DFT results

Calculations on Tb_Hg in HgRh2Se4 [#227] with HSE06 hybrid DFT (remark: further charges may be stable; 4f levels left out) yield a (+/0) thermodynamic transition level above the valence band edge of 0.94 eV and a (+/0) thermodynamic transition level below the conduction band edge of 0.01 eV. Calculations on N_O in LaZnPO [#129] with r2SCAN with HSE06 band edges yield a (0/−) thermodynamic transition level above the valence band edge of 0.02 eV and a (0/−) thermodynamic transition level below the conduction band edge of 1.42 eV. Calculations on Y_Zr in HfZrO4 [#7] (modeled as an ordered alloy) with r2SCAN meta-GGA yield a (0/−) thermodynamic transition level above the valence band edge of 0.02 eV. Calculations on Hg_Mg in MgHg2S3 [#44] with r2SCAN+rVV10 with HSE06 band edges (remark: further charges may be stable) yield a (2+/0) thermodynamic transition level above the valence band edge of 0.09 eV and a (2+/0) thermodynamic transition level below the conduction band edge of 1.45 eV. Calculations on Li on Cd's site in CdZnGe2P4 [I-4] with r2SCAN with HSE06 band edges yield a (0/−) thermodynamic transition level above the valence band edge of 0.03 eV and a (0/−) thermodynamic transition level below the conduction band edge of 1.82 eV. Calculations on Cr_Ga in CuPt-ordered Ga2AsP (3a (0, 0, 0)) with HSE06 hybrid DFT yield a (+/0) thermodynamic transition level above the valence band edge of 0.14 eV, a (+/0) thermodynamic transition level below the conduction band edge of 1.71 eV, a (0/−) thermodynamic transition level above the valence band edge of 0.83 eV, a (0/−) thermodynamic transition level below the conduction band edge of 1.03 eV, a (−/2−) thermodynamic transition level above the valence band edge of 1.77 eV and a (−/2−) thermodynamic transition level below the conduction band edge of 0.09 eV. Calculations on Li_Ca in CaCuP [#194] with HSE06 hybrid DFT yield a (0/−) thermodynamic transition level above the valence band edge of 0.01 eV and a (0/−) thermodynamic transition level below the conduction band edge of 0.40 eV. With r2SCAN with HSE06 band edges, we obtain for Al_Zn in ZnBeGe2N4 [#82] a (+/0) thermodynamic transition level above the valence band edge of 3.79 eV and a (+/0) thermodynamic transition level below the conduction band edge of 0.04 eV.